Computed values

With r²SCAN+U, we obtain for Ruddlesden–Popper SrTb₂Fe₂O₇ an elastic constant (C11) of 255 GPa, an elastic constant (C12) of 113 GPa, an elastic constant (C13) of 125 GPa, an elastic constant (C33) of 251 GPa, an elastic constant (C44) of 89.4 GPa and an elastic constant (C66) of 78.3 GPa.
Calculations on Pd₂AuIn₂ (#127) with r2SCAN (remark: elastically unstable) yield an elastic constant (C11) of 104 GPa, an elastic constant (C12) of 175 GPa, an elastic constant (C13) of 110 GPa, an elastic constant (C33) of 119 GPa, an elastic constant (C44) of 52.4 GPa and an elastic constant (C66) of 35.2 GPa.